First-principles data

gaseous GaH(NEtMe)⁻ (anion of: (ethylmethylamido)hydridogallium) was studied in ωB97M-V//ωB97X-D3(BJ), where its spin degeneracy of the electronic ground state equals 1. the reaction 39 NiSi(s) + Ni(iPr-amd)2(g) → 20 Ni2Si(s) + Si3N4(s) + 16 SiC(s) + 17 H2(g) (iPr-amd: N,N'-diisopropylacetamidinate) was studied in optB88-vdW//rev-vdW-DF2 (remark: this method missed its lab check, putting depositions too far uphill), where its reaction energy from total electronic energies equals -7.75 eV, its thermodynamic driving force as ΔG of reaction at 200 °C, each gas at 1 bar equals -19.67 eV, its thermodynamic driving force as ΔG of reaction at 300 °C, each gas at 1 bar equals -21.41 eV and its thermodynamic driving force as ΔG of reaction at 400 °C, each gas at 1 bar equals -23.12 eV. Within transition-state theory on r2SCAN+rVV10 (no better than guessing on published processes), the initial uptake of tetrakis(ethylmethylamido)hafnium with no inhibitor on clean molybdenum (110) versus OH-terminated amorphous SiO₂ (4.1 OH/nm²) (P_prec = 10 Pa) (remark: this method missed its lab check on sticking probabilities; first steps on ideal surfaces, not a film's selectivity; one patch of a glass that a learned potential made; the slab has a lower form; this approach missed its lab check on selectivity; uptake on Mo(110) may be too high; uptake on SiO2 may be too high) is found to have a log10(R_Mo(110)/R_SiO₂) for uptake at 150 °C of 0.0, a log10(R_Mo(110)/R_SiO₂) for uptake at 250 °C of 0.0 and a log10(R_Mo(110)/R_SiO₂) for uptake at 350 °C of 0.0. Within HSE06, V_N near the a-Al₂O₃/a-Si₃N₄ interface (site with 2 Al and 2 Si neighbors in amorphous Si₃N₄, 0.2 Å away from interface 2) (remark: one site in one model; the defect moves or rebonds away from this site) is found to have a net spin magnetic moment in charge state +2 of 1 μ_B, a d_min(Si-Al) across the vacancy, q = +2 of 2.58 Å and a largest atomic Hirshfeld spin population, on Al, charge state +2 of 0.23 μ_B. Within r²SCAN, a Zn atom (bonded to 4 O; 3.31 Å from the defect) at interstitial H (charge -1; as a hydroxyl; nearest metals Ga at 2.5 Å, Ga at 2.7 Å, In at 2.7 Å, Ga at 3.3 Å and Zn at 3.3 Å) in reduced-density amorphous InGaZnO₄ (ρ = 5.24 g cm⁻³) (remark: such values missed their lab check; a learned potential made the glass; metals trap two of the electrons, and in HSE06 such forms are almost never as stable as charge +1; includes a lasting rearrangement of the glass) is found to have a zinc-67 quadrupolar coupling C_Q of 20.6 MHz and an asymmetry parameter η of the electric field gradient tensor of 0.86. Within r2SCAN+rVV10, the reaction O-SiMe3* + SiCl4 → O-SiCl3* + SiMe3Cl (inhibitor's displacement; following O-H* + SiMe3(NMe2) → O-SiMe3* + HNMe2; the grafted Si is bonded to one O of the surface) on SiO₂(101) surface (α-cristobalite) bearing 4.9 OH/nm² as single silanols (slab model with a 1.63 nm² lateral cell) is found to have a bond distance of the new Si-O bond in the product state of 1.60 Å. The intrinsic stacking fault on (111) in C (Fd-3m) (with 2×10²⁰ free holes per cm³) was studied in PBEsol on r2SCAN geometries (remark: not checked against measurements), where its fault energy per unit area equals 247 mJ/m². The etch step (*O)(*Si)(*SiCl)SiCl + Cl2(g) → (*O)(*Si)SiCl2 + *SiCl2 (Cl2 breaking the Si-Si dimer bond; O inserted in one of its back bonds) on chlorine-passivated Si(100)-2×1 surface with one chlorine atom on each dimer atom (simulation box with 1.18 nm² in-plane area) was studied in HSE06-D3(BJ)//r2SCAN+rVV10 with a ωB97M-V cluster correction (remark: r2SCAN+rVV10 missed its lab check on barriers; a lower path may exist; the molecule's second half may instead land elsewhere or escape), where its reverse barrier equals 3.30 eV. the wet chemical oxidation of the Ga-As bond in GaAs (cluster model Ga(OH)₂(H₂O)-AsH₂) by aqueous H₂O₂ (1 further explicit water, etchant at 1 mol/L, multistep oxidation) was studied in ωB97M-V/C-PCM//B3LYP-D4 (remark: this method missed its lab check; probably too high, as this functional overestimates saddles with a long O-O bond; includes the metal's uptake of water; the metal may hold too few waters), where its Gibbs energy of the first transition state relative to the separated reactants (As-O forms, O-O breaks and 2 H transfers, 25 °C) equals 113.6 kJ/mol. outward diffusion of H at the Si-terminated NiSi2(111) surface (2.0 H atoms/nm², from its most stable site up to 2.58 Å deep to that on the surface) was studied in r2SCAN+rVV10 on rescaled rev-vdW-DF2 geometries (remark: not checked against measurements), where its overall barrier height excluding zero-point energy equals 0.28 eV. Within HSE06 on r2SCAN+rVV10 geometries, polar o-ZrO₂ with 6.25% of the cations replaced by Y and 1.56% of the O sites left vacant as compensation ((001) thin film, in-plane biaxial strain +2%, one Zr₃₀Y₂O₆₃ quasirandom supercell, homogeneous ferroelectric switching with the path passing through the tetragonal polymorph) (remark: the tetragonal structure is no minimum here, so the path may pass by others) is found to have a calculated E_g (at the transition state) of 5.16 eV. Within r²SCAN, an In atom (bonded to 5 O at 2.07 to 2.30 Å) in a-InZnO (In:Zn = 1:1) (no defects, quench #4) (remark: such values missed their lab check, which had only other elements; a learned potential made the glass; the sign means little, as η is near 1) is found to have a quadrupole coupling constant C_Q of ¹¹⁵In of -200 MHz and an asymmetry parameter η of the electric field gradient tensor of 0.90. atomic Ir adsorbed on Ir(211) precovered with 7.3 CO per nm² (1.09 nm² cell) was studied in r2SCAN+rVV10//rev-vdW-DF2 (remark: the same calculation in rev-vdW-DF2 missed its lab check on clean surfaces; the layer has a lower arrangement that the search missed), where its formation energy with solid elemental Ir as reference equals 0.85 eV and its shift in adsorption energy vs. the clean surface (positive if weaker) equals 0.33 eV. Within LAK on r2SCAN geometries, an O atom (neighbours Ga at 1.88 Å (which has 5 O), Ga at 2.10 Å (5 O), In at 2.27 Å (6 O), In at 2.36 Å (4 O); 1.99 Å from the defect) at an O vacancy holding one H (charge -1; as H on metal; the missing O was bonded to 1 In, 1 Ga and 2 Zn; nearest metals Ga at 1.5 Å, Zn at 1.9 Å, Zn at 2.6 Å, In at 2.7 Å and Ga at 3.6 Å) in amorphous oxide with a metal composition of In:Ga:Zn = 1:3:2 (remark: such values missed their lab check; a learned potential made the glass; it may ionize in a larger cell; metals trap two of the electrons, and in HSE06 such forms are almost never as stable as charge +1) is found to have an oxygen-17 quadrupolar coupling C_Q of -3.20 MHz and an asymmetry parameter η of the electric field gradient tensor of 0.49. The reaction N-H* + RuCpEt(CO)2 → N-RuEt(CO)2* + CpH (RuCpEt(CO)2 = dicarbonyl(cyclopentadienyl)(ethyl)ruthenium) on amorphous Si3N4 with 4.3 NH2 and 4.3 NH per nm² (1.16 nm² cell) was studied in HSE06-D3(BJ)//r2SCAN+rVV10 (remark: not checked against measurements; its edge-sharing tetrahedra may be unusually reactive; one patch of a glass that a learned potential made; the slab has a lower form), where its ΔE, separated reactants → adsorbed products equals 0.32 eV, its ΔE, separated reactants → separated products equals 1.01 eV and its E_des of the gaseous product equals 0.70 eV. Within HSE06 (relaxed in HSE06), nitrogen incorporated in place of oxygen in an amorphous Ga-Zn-O network (Ga-to-Zn ratio of 1 to 1) (O site, originally CN = 3 with r(O–Ga) = 1.84, 1.86 Å and r(O–Zn) = 1.94 Å) (remark: a learned potential made the glass; not checked against measurements, and a related check on crystals missed; the RPA puts such levels lower in energy; one site in one model) is found to have a trap depth E_c − E_t (-/+) of 1.12 eV.